Computed values

La3MnSb (P4mm, tetragonal) / SCAN / volume 28.2 Å³/atom